CoCu2Zr (I4/mmm, tetragonal) by MS0 (remark: doubtful: it includes the strain energy of another functional's geometry) => energy of formation -0.15 eV/atom
O8Pb5Sr3 (Cm, monoclinic) by GW (G0W0@PBEsol) => calculated band gap 2.28 eV